Within r2SCAN+rVV10, a C atom (bonded to 4 F) of intact adsorbed CF4 on bare ($\bar{1}$11) surface of monoclinic ZrO$_2$ (coverage 0.75 per nm²) is found to have a shortest bond length C-F of 1.31 Å, a longest bond length C-F of 1.34 Å and a height above the adsorbate-free surface's top heavy atom of 2.1 Å.